Computed values

compound & space group & case & theory & remark & result \\
\hline
Zr2N & P42/mnm & - & DFT (r2SCAN) & - & crystallographic density D$_{x}$ 6.74 g/cc; energy above the convex hull of competing phases -35 meV/atom; cohesive energy 6.76 eV per atom; N(E$_{F}$) 0.44 per eV per atom \\
potassium bismuth oxide K$_{3}$BiO$_{3}$ & P2$_{1}$3 & - & r2SCAN with spin-orbit coupling & - & VB-edge spin splitting Δ$_{v}$ from r2SCAN 4 meV; r2SCAN spin splitting at the conduction band minimum 28 meV; linear-in-k spin-splitting parameter of the conduction band edge from r²SCAN 0.00 eV Å; relative weight of the Rashba component in the r2SCAN conduction-band-edge spin texture 0.00 %; r2SCAN VBM valley splitting 4 meV \\
AlFe2Ho & Pmma & - & DFT (r2SCAN) & - & average volume per atom 17.0 A^3/atom \\
ScSbTe & Pnma & - & r2SCAN+rVV10 & - & computed energy band gap 0.09 eV \\
ordered Mg$_{0.5}$Zn$_{0.5}$Se & P$\bar{4}$m2 & - & DFT (r2SCAN) & - & average energy of the polar LO modes 35 meV; optical dielectric constant entering the Fröhlich polaron model 5.22; static dielectric constant ε$_{0}$ in the Fröhlich polaron model 8.1 \\
thulium sulfide Tm$_{4}$S$_{3}$ & R$\bar{3}$m & - & r2SCAN+rVV10 & - & average volume per atom 21.5 A^3/atom \\
cesium tin iodide Cs$_{3}$Sn$_{2}$I$_{7}$ & I4/mmm & - & r2SCAN+rVV10 & - & average volume per atom 49.2 A^3/atom \\
Ag3InGa2Se6 & I-4 & - & G0W0 from r2SCAN (with r2SCAN's spin-orbit coupling added) & - & minimum vertical band gap from one-shot GW with spin-orbit coupling 1.24 eV; computed minimum direct gap minus fundamental gap from G0W0 with spin-orbit coupling 0.00 eV \\
Suzuki phase Na$_{6}$CdCl$_{8}$ & - & - & hybrid DFT (HSE06) & - & computed minimum direct band gap 5.58 eV; bandgap calculated with spin–orbit coupling (SOC) 5.58 eV; crystallographic density D$_{x}$ 2.45 g/cc; energy above the convex hull of competing phases -9 meV/atom \\
intermetallic LaMn$_{2}$Ni$_{3}$ & P6/mmm & - & DFT (r2SCAN) & - & net magnetization 1.42 Bohr magnetons per atom \\
palladium gallium telluride Pd$_{32}$Ga$_{3}$Te$_{9}$ & R3 & - & DFT (r2SCAN) & - & average volume per atom 16.5 A^3/atom \\
hafnium silicide Hf$_{3}$Si & Cmcm & spin-orbit: if heavy & Eliashberg theory (on r2SCAN's linear response, with PBEsol's spin-orbit correction) & - & ξ$_{0}$ (clean limit, r2SCAN + any SOC correction) 320 nm; r2SCAN pairing gap variation over the Fermi surface, with spin-orbit correction if any 50 %; λ × mean-squared phonon energy 112 meV² \\
rubidium rhenium oxide RbReO$_{4}$ & I4$_{1}$/a & (1 1 2) surface & r2SCAN+rVV10 & - & surface energy γ 0.29 J m-2 \\
LuYO$_{2}$(O$_{2}$) & P3m1 & (01$\bar{1}$2) surface & r2SCAN+rVV10 & may be polar & surface energy γ 1.21 J m-2 \\
triclinic Sr$_{2}$V$_{2}$O$_{7}$ & - & - & DFT (r2SCAN) & - & r2SCAN BTE mean free path Λ$_{50}$ at 50% thermal conductivity accumulation at 300 K 5.4 nm; fractional four-phonon contribution to the inverse lifetime of heat-carrying phonons at 300 K from Boltzmann transport theory at the r2SCAN level 14.5 % \\
Ag2ZnSnTe4 & I-4 & - & AMSET without the carriers' screening of phonons (r2SCAN's bands fitted to HSE06's, with spin-orbit coupling) & - & AMSET-predicted Seebeck coefficient α at n$_{h}$ = 10¹⁹ cm⁻³ and T = 600 K 349 uV/K; hole POP scattering rate at 600 K (undoped crystal) 47.7 per ps \\
iron silicide Fe$_{8}$Si & I4/mmm & (3 1 0) surface & DFT (r2SCAN) & - & vacuum work function 3.90 eV \\
hafnium titanium oxide Hf$_{2}$TiO$_{6}$ & Pbcn & - & r2SCAN+rVV10 & - & E$_{f}$ -3.68 eV per atom \\
magnesium iridium oxide MgIrO$_{4}$ & P2$_{1}$/c & - & DFT (r2SCAN) & - & E$_{f}$ -1.46 eV per atom \\
magnesium cobalt oxide Mg$_{2}$Co$_{3}$O$_{8}$ & P$\bar{1}$ & - & r2SCAN+U & - & shear modulus of elasticity 67 GPa; Young's modulus E 178 GPa \\
Pd3Pb2Te2 & Pmmn & - & DFT (r2SCAN) & - & E$_{f}$ -0.41 eV per atom \\
ZnAlBS4 & I-4 & - & DFT (r2SCAN) & - & phononic thermal conductivity κ$_{ph}$ parallel to the crystallographic a axis at 300 K from the BTE at the r2SCAN level 13.32 W/(m·K); b-axis lattice thermal conductivity at 300 K from the Boltzmann transport equation with r2SCAN 13.32 W/(m·K); κ$_{L}$ along c at 300 K (r2SCAN-BTE) 16.46 W/(m·K); r2SCAN BTE mean free path Λ$_{50}$ at 50% thermal conductivity accumulation at 300 K 200.8 nm; mean κ$_{lat}$ at 300 K with no phonon–isotope scattering (r2SCAN phonon BTE) 14.72 W/(m·K); fractional four-phonon contribution to the inverse lifetime of heat-carrying phonons at 300 K from Boltzmann transport theory at the r2SCAN level 4.9 % \\
hafnium tantalum nitride HfTaN$_{2}$ & P4/mmm & - & DFT (r2SCAN) & - & E$_{f}$ -1.44 eV per atom \\
InSbTe$_{3}$ & R3m & - & strained cells' levels (r2SCAN, without spin-orbit coupling) & - & hole deformation potential 2.7 eV \\
Bi2CuFeO6 & R3 & - & Boltzmann equation in r2SCAN+U & without scattering by spins & ratio of κ$_{ph}$ along the most conductive direction to that along the least conductive (300 K, Boltzmann equation, r²SCAN+U) 1.23; lattice thermal conductivity along the least conductive direction at 300 K (BTE, r2SCAN+U) 3.21 W/(m·K); κ$_{l}$,avg at T = 300 K from r²SCAN+U 3.70 W/(m·K) \\
magnesium niobium nitride Mg$_{2}$NbN$_{3}$ & P2$_{1}$/c & temperature: 600, bands: hse06, carriers: holes, doping: 19 & r2SCAN's bands fitted to HSE06's (with spin-orbit coupling) & - & HSE06+SOC band gap of the bands used 2.29 eV \\
NbVCr & Imma & (100) surface & DFT (r2SCAN) & - & surface energy γ 2.88 J m-2 \\
ZnGa$_{2}$GeN$_{4}$ & Pmn2$_{1}$ & temperature: 600, bands: hse06, carriers: holes, doping: 19 & phonons at Γ and the response to a field (r2SCAN) & - & static permittivity entered in the AMSET transport calculation 10.0; effective polar-mode energy E$_{po}$ 87 meV \\
strontium neodymium oxide Sr$_{3}$Nd$_{4}$O$_{9}$ & Cc & - & r2SCAN0 & 4f levels left out & computed energy band gap 6.49 eV \\
trirutile-type NiTa$_{2}$O$_{6}$ & - & - & r2SCAN+U & without scattering by spins & average lattice thermal conductivity of the isotopically pure crystal at 300 K (BTE, r2SCAN+U) 6.39 W/(m·K) \\
cobalt gallium germanide Co$_{2}$GaGe$_{2}$ & P$\bar{3}$m1 & - & DFT (r2SCAN) & - & rms electron velocity at the Fermi level 5.24 10⁵ m/s; ω$_{p}$ (E ∥ a) 4.38 eV; plasma energy along the b direction 4.38 eV; plasma frequency along the c axis 2.98 eV \\
scandium gold selenide Sc$_{7}$Au$_{2}$Se$_{2}$ & Imm2 & - & DFT (r2SCAN) & the magnetic order is undecided & maximum local magnetic moment 0.26 μ_B; μ_0M_s 0.11 T; absolute value of the spin polarization at E$_{F}$ 33 %; energy by which FM order is favored over the best competing order 1 meV per magnetic atom \\